Calculated properties

crystal  symmetry  functional  atomic volume [A^3/atom]
FeS2O6F2  C2  r2SCAN+U  13.4
LiCuIn2Se4  I-4  r2SCAN  25.3